DFT results

compound  case  theory  remark  spin-orbit correction to the optical mass of the rigid-band host at equal hole concentration [%]
SiGe:Mg (F-43m, [Mg] = 1.5×10²¹ cm⁻³, 6.25% of the Si sublattice)  ordered alloy, periodic array of neutral dopants, at the undoped r2SCAN lattice  r²SCAN  the same calculation in HSE06 missed its lab check  3